## interstitial gallium impurity in amorphous hydrogenated silicon-rich nitride (SiN:H, 13% H), EF at midgap
HSE06 on r2SCAN geometries results
remark: not checked against measurements; the glass is a bond-switching model
energetically favored charge state: 1 e